Calculated properties

Q: What does r2SCAN give for Mn1 Na2 S4 Ti1 [#10]?
A: The V/N is 18.7 Å³ per atom.